Simulation summary

[r²SCAN+U] MgFeP2O7 in P-1: specific heat cv at 298 K = 0.699 J g⁻¹ K⁻¹